{"compound": "NiCu5", "space_group": "Amm2", "method": "r2SCAN", "CIELAB lightness": 85, "CIELAB a*": 1, "CIELAB b*": 4, "C*": 4}
{"compound": "Ta4RuC2", "space_group": "Cmcm", "method": "r2SCAN", "CIELAB lightness": 78, "CIELAB a*": -3, "CIELAB b*": 3, "C*": 4}